Simulation summary

## Si(001)-(2×1) surface terminated with hydrogen except at the reaction site, band of the bend of GeH bonded to three Si (2 modes per cell) at the reacting site after the step H2O(g) → OH* + H* (at the two atoms of one dimer (bare Si and bare Ge)), simulation cell of 2.4 nm²
r2SCAN+rVV10 results
remark: the product may have lower forms
minimum harmonic wavenumber among the band's modes: 548 cm-1
harmonic vibrational frequency of the band's highest mode: 562 cm-1

## α-cristobalite SiO2(101) surface with 4.9 single silanol groups per nm², band of the antisymmetric C-H stretch of CH3 bonded to Si (4 modes per cell) at the reacting site after the step O-H* + SiMe3(OMe) → O-SiMe2(OMe)* + CH4, simulation cell of 1.6 nm²
r2SCAN+rVV10 results
remark: such values missed their lab check in r2SCAN+rVV10; the product may have lower forms
minimum harmonic wavenumber among the band's modes: 3098 cm-1
harmonic vibrational frequency of the band's highest mode: 3107 cm-1

## adsorbate-free Ir(111), band of the rock of CH3 bonded to C (mixed with the bend of CH bonded to two C and Ir; 3 modes per cell) at the reacting site after the step Pt(MeCp)Me3 → Pt(MeCp)Me2* + Me*, simulation cell of 1.0 nm²
r2SCAN+rVV10 results
remark: such values missed their lab check in r2SCAN+rVV10; other bonds also changed, which the equation doesn't show; the product may have lower forms
minimum harmonic wavenumber among the band's modes: 980 cm-1
harmonic vibrational frequency of the band's highest mode: 1018 cm-1

## hydroxylated m-HfO2(-111) with 2.3 terminal and 2.3 bridging OH groups per nm², band of the torsion of OH bonded to Hf (mixed with the Hf-O stretch of OH bonded to Hf; motion of the slab's own bonds; 3 modes per cell) at the reacting site before the step O-H* + HfI4 → O-HfI3* + HI, simulation cell of 1.3 nm²
r2SCAN+rVV10 results
remark: such values missed their lab check in r2SCAN+rVV10; less sure, as it couples to atoms that were held
minimum harmonic wavenumber among the band's modes: 528 cm-1
harmonic vibrational frequency of the band's highest mode: 536 cm-1

## (0001)-oriented α-Al2O3 with a hydroxylated surface (15.3 bridging OH sites/nm²), band of the bend of CH bonded to two C (the 5th highest in wavenumber of 9 such; 2 modes per cell) at the reacting site after the step O-H* + SiPh(OMe)3 → O-SiPh(OMe)2* + MeOH, simulation cell of 1.4 nm²
r2SCAN+rVV10 results
remark: such values missed their lab check in r2SCAN+rVV10; the product may have lower forms
minimum harmonic wavenumber among the band's modes: 990 cm-1
harmonic vibrational frequency of the band's highest mode: 1005 cm-1